C16H24CdN8O8 (space group P-1); r2SCAN+rVV10; average electron effective mass 5.40 m_e
C16H12N2S3 (space group P-1); hybrid DFT (HSE06); calculated minimum direct band gap 4.20 eV; calculated band gap in the presence of spin-orbit coupling 4.19 eV